First-principles data

Formula	Space group	System	Theory	Remark	CBM effective mass [m0]
CaPbSeS	P4mm, No. 99	-	LDA	-	0.12
Ge2ZrF8	C2/m, No. 12	-	r2SCAN+rVV10	doubtful	1.74
Cs3RhCl6	R-3, No. 148	-	HSE06	-	1.16
PbZrO3	Pbam	+3% biaxial strain in the (001) plane, other dimensions held	r2SCAN+rVV10	-	0.37